Co8Si3Ge (No. 221) was studied in PBEsol, where its calculated band gap equals 0.00 eV.

Ti2SiGe (P2/m) was studied in HSE06, where its calculated band gap equals 0.00 eV.

WMoSi2 (No. 99) was studied in PBEsol, where its density of states within about 0.2 eV of the Fermi level equals 0.308 states/eV per atom, its mean Fermi velocity equals 4.257 10⁵ m/s, its shear modulus (Hill average) equals 163.1 GPa, its Young's modulus (Hill average) equals 400.5 GPa, its elastic constant C11 equals 378.2 GPa and its elastic constant C12 equals 169.8 GPa.

AlB2N3 (No. 36) (at 8 GPa) was studied in r²SCAN, where its longest distance from B to its first shell of neighbours equals 1.625 Å and its change in volume equals -2.570 %.

Within evGW0@r²SCAN, SrCaAl2Si2O8F2 (No. 5) is found to have a calculated smallest direct gap of 8.389 eV.

CdZn2STe2 (No. 119) (-3% uniaxial strain along [001]) was studied in r²SCAN, where its lowest optical phonon at the zone centre (negative if imaginary) equals 39.25 cm⁻¹.

nickel disilicide (No. 225) was studied in MACE-MPA-0 (machine-learned potential), where its lowest optical phonon at the zone centre (negative if imaginary) equals 262.5 cm⁻¹.

TiWN2 (No. 187) was studied in RPA@r²SCAN, where its energy of formation equals -0.76 eV/atom.

Within HSE06, PtCd3 (No. 123) (on the lattice of PtAu3) is found to have a calculated band gap of 0.00 eV.

Within vdW-DF-cx, Ga3AlPSb3 (No. 8) (remark: doubtful: the gap is so narrow that the bands may be crossed or inverted) is found to have a calculated smallest direct gap of 0.154 eV.

Within PBEsol, Zn2AlGa3O8 (R-3m) (remark: without LO-TO splitting) is found to have a top optical phonon of 697 cm-1.

rock-salt gallium nitride (+1.5% biaxial strain in the (110) plane) was studied in HISS, where its calculated band gap equals 2.36 eV. As measured, unstrained GaN (2H, P63mc) has a band gap of 3.39 eV (300 K).

Within HSE06+D3(BJ), W2VS3Se3 (Cm) (remark: doubtful: it includes the strain energy of another functional's geometry) is found to have an energy of formation of -0.82 eV/atom.

Mg5Y (No. 65) was studied in HSE12s, where its volume equals 24.7 Å³/atom.

CsK2P (Fm-3m) was studied in PBEsol, where its energy of formation equals -0.18 eV/atom.

L12 TiPd3 (Pm-3m) was studied in CHGNet 0.3.0 (machine-learned potential) (remark: without LO-TO splitting), where its top optical phonon equals 155 cm-1.